Computed values

non-crystalline In–Ga–Zn oxide with [In]:[Ga]:[Zn] = 2:3:1, O atom (neighbours In at 2.06 Å (which has 6 O), In at 2.09 Å (4 O), In at 2.12 Å (6 O); 3.33 Å from the defect) at an O vacancy with one H 4.0 Å away (charge 0; as H on metal; the missing O was bonded to 2 In and 2 Ga; the metals nearest to the vacant site are In at 1.7 Å, Zn at 1.8 Å, Ga at 2.2 Å, Ga at 3.2 Å and Ga at 3.6 Å) | r2SCAN meta-GGA (remark: not checked against measurements; a learned potential made the glass; it may ionize in a larger cell; this form is never the stable one in HSE06) | ¹⁷O Fermi contact term -55.0 MHz | ¹⁷O hyperfine coupling A$_{xx}$ (smallest-magnitude principal value) -45.0 MHz | principal ¹⁷O hyperfine coupling constant of intermediate magnitude -45.2 MHz | largest-magnitude principal component of the oxygen-17 hyperfine interaction -74.8 MHz